First-principles data

[LAK on r2SCAN geometries] heavily doped SiGe (F-43m) with 1.56% substitution of Ge by S ([S] = 3.7×10²⁰ cm⁻³), periodically doped ordered alloy, neutral dopants in the -43m-symmetric configuration, cell held at the pristine r2SCAN size and shape, no spin-orbit interaction (remark: not checked against measurements; another form is close in energy, and other methods may prefer it; its carriers are neither clearly free nor bound): Ec(L) − E_CBM in the undoped host = 0.451 eV
[HSE06 on r2SCAN geometries] AlSb (F-43m) with Ge on 6.25% of the Al sites (1.1×10²¹ cm⁻³), periodic array of neutral dopants, at the undoped r2SCAN+rVV10 lattice, no spin-orbit coupling (remark: not checked against measurements; its carriers are neither clearly free nor bound): Ec(L) − E_CBM in the undoped host = 0.191 eV, energy of the zone-centre electron valley measured from the conduction-band edge, without doping = 0.524 eV